First-principles data

- HfSiC2 (P-4m2), on the lattice of GeSiC2: PBEsol mean distance to the nearest neighbour 1.884 Å, mean distance from the Hf site to its 4 nearest neighbours 2.041 Å
- galena (PbS) (Fm-3m), +1% biaxial strain in the (001) plane: r2SCAN density 7.323 g/cm³, mean distance to the nearest neighbour 2.980 Å, shortest distance from Pb to its first shell of neighbours 2.980 Å, longest distance from Pb to its first shell of neighbours 3.017 Å, strain normal to the (001) plane -0.251 %; vs experiment: unstrained PbS (rock salt, Fm-3m): density 7.6 g/cm³ (300 K)
- zinc-blende GaAs (F-43m): HSE06@PBE calculated band gap 1.25 eV; vs experiment: band gap 1.43 eV (zincblende)
- TiNbC2 (P4/mmm): PBEsol bulk modulus 296 GPa